Computed values

Formula; Space group; Case; Method; Result
BaIrMgO₄; I4mm, tetragonal; -; DFT (PBEsol); net moment 0.1 μB/atom
In7GaTe4Se4; Pm; -1% uniaxial strain along [100]; r²SCAN+D3(BJ); calculated band gap 0.5 eV